Calculated properties

According to DFT-r2SCAN, Mg2IrPd in P4/mmm has a states at Fermi level with spin-orbit coupling of 0.29 per eV per atom. At the r²SCAN+rVV10 level, CsRb3Np2Te6 in C2/m shows a states at Fermi level with spin-orbit coupling of 0.21 per eV per atom. According to r²SCAN+rVV10, AmCdBi2 intermetallic in I4/mmm, #139 has a states at Fermi level with spin-orbit coupling of 0.44 per eV per atom. According to DFT-r2SCAN, Ca2Au3Zn4Ga in P-4m2 has a states at Fermi level with spin-orbit coupling of 0.44 per eV per atom.